Ge1 Ti3 (Cmcm) by r2SCAN meta-GGA -> shortest Ti–Ge distance 2.74 Å, d$_{NN}$(Ti–Ti) 2.76 Å
Mo1 Pd1 Ti1 Zr1 (F$\bar{4}$3m) by r2SCAN meta-GGA -> n(Zr 4d) per atom summed over filled states 3.0, mean energy of the filled zirconium 4d states measured from the Fermi level -2.35 eV, n(Ti 3d) per atom summed over filled states 2.7, mean energy of the filled titanium 3d states measured from the Fermi level -1.70 eV, n(Mo 4d) per atom summed over filled states 5.6, mean energy of the filled molybdenum 4d states measured from the Fermi level -1.54 eV
Zr5Ge2Te (I4/mcm) by r2SCAN meta-GGA -> plasma energy ħω_p 2.48 eV, √⟨v_F²⟩ 2.87 ×10⁵ m/s, ρ$_{0λ}$ product 25.0 ×10⁻¹⁶ Ω m², minimum plasma frequency 2.20 eV, highest plasma frequency ω$_{p}$ in any direction 2.60 eV, product of resistivity and electron mean free path along the most favourable axis 23.2 ×10⁻¹⁶ Ω m²
LiAg3Br4 (I-42m) by r2SCAN+rVV10 -> average volume per atom 28.2 Å3/atom